DFT results

Crystal; System; Functional; Remark; Result
layered hexagonal (held flat) AlN with Mg on 12.5% of the cation sites and Hf on 12.5% of the cation sites, with the dopants filling whole columns along c; stress-free, Al36Mg6Hf6N48 cell; PBEsol; not checked against measurements; "cell length a 3.376 Å; c-axis lattice constant 4.290 Å"
HO₂⁻-mediated Ge–H bond oxidation of the SiGe model cluster Ge(SiH₃)₂(OH)–H in aqueous solution; 3 further explicit waters, etchant at 1 mol/L, one-step oxidation; PBE0-D3(BJ)/SMD//B3LYP-D4; this method missed its lab check; "free energy of the pre-reaction complex with respect to the isolated reactants at 25 °C 19.5 kJ/mol; Gibbs free energy of activation from the separated reactants, Ge–O and H–O forming, Ge–H and O–O breaking, H transferred, T = 25 °C 96.8 kJ/mol; free energy of the product complex with respect to the isolated reactants at 25 °C -358.0 kJ/mol"